Simulation summary

| crystal | case | theory | remark | result |
|---|---|---|---|---|
| Sn⁺ + SiH₃⁻ ion-pair channel in electron collisions with gas-phase Sn(SiH₃) | - | B2GP-PLYP-D3(BJ)//ωB97X-D3(BJ) | not checked against measurements | thermochemical threshold at 0 K 7.99 eV |
| a-InGaZnO (In:Ga:Zn = 3:1:1) | H atom (neighbours In at 1.86 Å (which has 4 O), Zn at 2.05 Å (3 O); nearest O at 2.73 and 2.82 Å) at an O vacancy holding two H (charge +2; as one H on metal and a hydroxyl; the missing O was bonded to 2 In and 2 Zn; nearest metals In at 2.0 Å, Zn at 2.2 Å, In at 2.4 Å, Zn at 2.7 Å and Zn at 3.1 Å) | HSE06 on r²SCAN geometries | such values missed their lab check, which had only other elements; a learned potential made the glass | nuclear quadrupole coupling constant C_Q of ²H 0.039 MHz; quadrupole asymmetry parameter η 0.52 |
| clean NiAl(110) | O atom (in OS; bonded to S, and to Al of the surface) of reacted SOCl2 (split into OS (on Al and Ni) and 2 × Cl (on Al and Ni)), adsorption density 1.08 nm⁻² | r²SCAN+rVV10 | other products may be lower | O–S bond length 1.65 Å; oxygen–aluminum bond distance to the surface 1.79 Å; Δz above the uppermost heavy atom of the adsorbate-free surface 1.8 Å |
| gaseous AsH2(vinyl) | name: vinylarsine | binary-encounter-Bethe (BEB) theory on Hartree-Fock orbitals with an ωB97M-V threshold | not checked against measurements | electron-impact ionization rate constant (Maxwellian EEDF, T_e = 2 eV) 3.4e-16 m³/s; electron-impact ionization rate constant (Maxwellian EEDF, T_e = 3 eV) 2.6e-15 m³/s; electron-impact ionization rate constant (Maxwellian EEDF, T_e = 5 eV) 1.5e-14 m³/s; electron-impact ionization rate constant (Maxwellian EEDF, T_e = 10 eV) 7.4e-14 m³/s |